DFT results

monoclinic HfO2, Sn_Hf–O_i pair, C1 geometry, q = +1; RPBE at r2SCAN's lattice; O–O bond length at the defect 1.425 Å